At the DFT (r2SCAN) level, V2O (space group P-3m1) shows a lowest zone-centre optic mode frequency (negative when imaginary) of 75.22 1/cm.
At the PBEsol+D3(BJ)-ATM level, Al<sub>3</sub>InPAsSb<sub>2</sub> (space group Amm2, #38) (using the Al<sub>3</sub>GaPAsSb<sub>2</sub> cell parameters) shows a lowest zone-centre optic mode frequency (negative when imaginary) of 36.08 1/cm.
At the DFT (r2SCAN) level, the Sr-Zn-In compound Sr<sub>4</sub>ZnIn (space group P4/mmm, #123) (ε = +2.4% along [001], all other strain components zero) shows a lowest zone-centre optic mode frequency (negative when imaginary) of 30.91 1/cm.
At the hybrid DFT (HSE06) level, the barium magnesium tin silicide BaMg<sub>4</sub>Sn<sub>2</sub>Si (space group P4/mmm, #123) shows a lowest zone-centre optic mode frequency (negative when imaginary) of 54.64 1/cm.